First-principles data

Within transition-state theory on HSE06-D3(BJ)//r2SCAN+rVV10, the reaction GeH4(g) → GeH3* + H* (dissociative adsorption) at two neighbouring rebonded atoms at a step's foot (bare Si and bare Si) on clean, stepped (001) surface of silicon (2×1, SB steps, rebonded edge) (4.73 nm² cell) (remark: r2SCAN+rVV10 missed its lab check on barriers; the steps were kept buckled, though a level form with spins is lower in some methods) is found to have a common logarithm of the barrier-crossing frequency per free site, in s⁻¹, from the gas at 1 Torr and 600 °C of 4.6, a common logarithm of the barrier-crossing frequency per free site, in s⁻¹, from the gas at 1 Torr and 800 °C of 4.3 and a common logarithm of the barrier-crossing frequency per free site, in s⁻¹, from the gas at 1 Torr and 1000 °C of 4.2. The ligand transfer O* + TiF4 → O-TiF3* + F*, which hands F to a top Si atom (originally bonded to 4 O) on amorphous SiO2 with 1.4 free OH per nm² (1.45 nm² cell) was studied in transition-state theory on RPBE//r2SCAN+rVV10 (remark: not checked against measurements; a higher saddle may lie on the way; one patch of a glass that a learned potential made; the barrier may be largely the molecule's release from another site; the site is in a strained three-membered ring; the surface is metastable, as it has a lower form), where its log10 of the gas-surface reaction rate per open site in s⁻¹ at 1 Torr and 150 °C, gas phase as the initial state equals -9.0, its log10 of the gas-surface reaction rate per open site in s⁻¹ at 1 Torr and 250 °C, gas phase as the initial state equals -7.2 and its log10 of the gas-surface reaction rate per open site in s⁻¹ at 1 Torr and 350 °C, gas phase as the initial state equals -5.9.